DFT results

According to transition-state theory on r2SCAN+rVV10, the reaction Si-CH3 + H2O → Si-OH + CH4 of one molecule with one Si-CH3 bond in porous carbon-doped oxide (SiCOH) with a methyl-to-silicon ratio of 2:3 (Si$_{27}$C$_{18}$O$_{45}$H$_{54}$ supercell) (a single typical 1.84 Å bond between the attacked Si (bound to 3 O, 1 C) and the leaving C (bound to 3 H, 1 Si, angles to the bond 111°, 111°, 112°)) (remark: not checked against measurements; the glass is a bond-switching model; no tunnelling or back reaction) has a log₁₀(k$_0$/s⁻¹) at 25 °C, with the zero-point term absorbed into the prefactor k$_0$ of 14.0, a log10 of the rate constant in s⁻¹ from the pre-reaction complex at 400 °C of -2.8, a log10 of the number of reactions per bond per second at 400 °C when equilibrated with the gas at 1 bar of -8.7, a log₁₀(k$_0$/s⁻¹) at 400 °C, with the zero-point term absorbed into the prefactor k$_0$ of 12.8, a log10 of the rate constant in s⁻¹ from the pre-reaction complex at 900 °C of 3.5 and a log10 of the number of reactions per bond per second at 900 °C when equilibrated with the gas at 1 bar of -2.8.
According to transition-state theory on r2SCAN+rVV10, the reaction Si-N + CH3OH → Si-OCH3 + H-N of one molecule with one Si-N bond in amorphous Si$_{36}$N$_{22}$C$_{28}$H$_{54}$ (SiCN:H, [H] = 39 at.%) (one typical site with d(Si–N) = 1.76 Å, CN(attacked Si) = 4 N, CN(leaving N) = 1 H + 2 Si, angles at N = 112° and 113° to this bond) (remark: not checked against measurements; the glass is a bond-switching model; the highest of 2 saddles; no tunnelling or back reaction) has a log₁₀(k$_0$/s⁻¹) at 900 °C, with the zero-point term absorbed into the prefactor k$_0$ of 10.7.
According to transition-state theory on r2SCAN+rVV10, the reaction Si-Si + H2O → Si-OH + H-Si of one molecule with one Si-Si bond in amorphous hydrogenated silicon carbide (a-SiC:H) containing 42 at.% hydrogen (Si$_{40}$C$_{44}$H$_{60}$ model) (at one 2.4 Å Si–Si bond selected for a low-lying TS, attacked centre linked to 3 C and 1 Si, leaving centre to 3 C and 1 Si with its back bonds at 96°, 101° and 118° to that bond) (remark: not checked against measurements; the glass is a bond-switching model; other bonds change too; no tunnelling or back reaction) has a log₁₀(k$_0$/s⁻¹) at 900 °C, with the zero-point term absorbed into the prefactor k$_0$ of 11.0.